r²SCAN+rVV10 run on Re₂SeS₃ (001) surface (Imm2, No. 44) (remark: may be polar) finished: E_surf = 0.9 J/m2
DFT-HSE06 run on Ga4SiO8 (C2/m) finished: theoretical energy gap = 4.6 eV
perturbation theory (r²SCAN) run on Sr₃PtAs₂ (R3̄c, No. 167), temperature: 600, bands: hse06, carriers: electrons, doping: 19 finished: optical dielectric constant (AMSET input) = 8.1
phonons alone in r²SCAN, at 300 K run on Sc₄SeS₃ (Cmmm, No. 65) finished: r2SCAN electron mean free path at 300 K, including any spin-orbit correction = 3.8 nm, phonon-limited electrical resistivity at 300 K = 43.00 uOhm cm
DFT-r2SCAN run on Be₂Ge₃O₈ (001) surface (Pmn2₁, No. 31) (remark: perhaps lowered by a distortion) finished: E_surf = 1.4 J/m2
DFT-r2SCAN run on PdPt2Al6 (P-3m1) finished: total magnetic moment per atom = 0.0 μB/atom
DFT-r2SCAN run on Ni₃CdGaGe (P6̄m2, No. 187) finished: theoretical energy gap = 0.0 eV
r²SCAN+rVV10 run on TlNbSe₃ (102) surface (P2₁2₁2₁, No. 19) finished: E_surf = 0.3 J/m2
r²SCAN, from the Fermi surface run on CuSi₂ (Fm3̄m, No. 225) finished: mean free-carrier plasma frequency ωpl = 8.85 eV
AMSET without the carriers' screening of phonons (r²SCAN's bands fitted to HSE06's, with spin-orbit coupling) run on Al₂BiAs (I4̄2d, No. 122) finished: AMSET-calculated mobility at 600 K for a hole concentration of 10¹⁹ cm⁻³ = 63 cm²/(V s)
DFT-r2SCAN run on RbBa₂TiO₄F (I4/mcm, No. 140) finished: atomic volume = 18 Å3/atom
Boltzmann equation in r²SCAN+rVV10 run on SrIn₂P₂ (P6₃/mmc, No. 194) finished: fractional contribution of intermode tunnelling to κph at T = 300 K from the phonon Boltzmann equation in r2SCAN = 1.05 %, κL,max/κL,min at 300 K (r2SCAN, BTE) = 1.53, smallest principal value of the lattice thermal conductivity tensor at 300 K from the Boltzmann transport equation with r²SCAN = 5.77 W m-1 K-1, mean phonon Γ/ω at 300 K (r2SCAN BTE) = 1.25 %, average κ_lat (r2SCAN+vdW, 300 K) = 7.8 W m-1 K-1
r²SCAN+rVV10 run on K₆LiCu₃Si₂As₆ (R32, No. 155) finished: ΔHf = -0.5 eV per atom
DFT-r2SCAN run on Ra₂PbTiO₆ (Amm2, No. 38) finished: shear modulus G = 67 GPa, Young's modulus (Y) = 166 GPa
the Boltzmann equation for a metal (r²SCAN, scaled by Ziman's formula, with PBEsol's spin-orbit correction) run on Sc₅SiTe₅ (C2/m, No. 12) finished: ρph(77 K) from Ziman's formula (r2SCAN, with any SOC correction) = 5.70 uOhm cm
DFT-r2SCAN run on Cs₃AsTe₄ (230) surface (Pnma, No. 62) finished: E_surf = 0.2 J/m2